Computed values

Task: estimate the r²SCAN+rVV10 result for a shorted capacitor of polar (Pca21) ZrO2 (001) between Al(110) electrodes (8 cation planes thick, fcc Al strained to fit the film, abrupt single-domain model, polarization counted from cubic fluorite) (remark: not checked against measurements).
Answer: minor principal strain imposed on the electrode to fit the film (positive in tension) -6.5 % and max. principal electrode strain for lattice matching to the film (tensile > 0) -4.8 %